Calculated properties

At the rev-vdW-DF2//r2SCAN+rVV10 level, HfCl4 adsorbed on wurtzite CoO(0001) with 5.7 bridging OH per nm² (a model of native cobalt oxide) (1.40 nm² cell) (remark: not checked against measurements; includes a rearrangement of the surface; this method nearly closes the oxide's gap) shows a molecular adsorption energy (negative if bound) of -2.68 eV.
At the r2SCAN+rVV10 level, the removal of one surface atom as Si(g) on bare Si(111), with adatoms and rest atoms (2×2) (1.53 nm² cell) (remark: not checked against measurements; an upper bound) shows a removal energy (at the easiest site found, with any ligands taken from the surface) of 5.23 eV.
At the HSE06 on r2SCAN geometries level, an O atom (bonded to 2 In and 1 Zn; 2.51 Å from the defect) at an O vacancy holding two H (charge +2; as one H on metal and a hydroxyl; the missing O was bonded to 2 In and 1 Zn; nearest metals In at 2.1 Å, Zn at 2.1 Å, In at 2.2 Å, Ga at 2.9 Å and Zn at 3.4 Å) in amorphous InGaZnO4 (cooled at 3 K/ps) (remark: such values missed their lab check; a learned potential made the glass; the sign means little, as η is near 1) shows a quadrupole coupling C_Q of ¹⁷O of -5.63 MHz.
At the hybrid DFT (HSE06) level, interstitial O2 in amorphous In-Ga-O (In:Ga = 3:1) (at a site beside a void where it rests at charge 0 as a triplet O2 molecule, with O bonded to In at 2.64 Å, and O bonded to no metal) (remark: a learned potential made the glass; not checked against measurements, and a related check on crystals missed; one site in one model) shows a transition level below conduction band (0/-2) of 0.35 eV, a transition level below conduction band (0/-1) of 0.51 eV and a transition level below conduction band (-1/-2) of 0.19 eV.